Computed values

- rhombohedral KNb$_2$B$_2$O$_2$ [R$\bar{3}$m]: anisotropic Eliashberg theory in r²SCAN anisotropic Eliashberg T$_c$ (r2SCAN) 0.2 K
- tetragonal Au$_2$InPb$_3$ [P$\bar{4}$m2]: anisotropic Eliashberg theory in r²SCAN anisotropic Eliashberg T$_c$ (r2SCAN) 2.4 K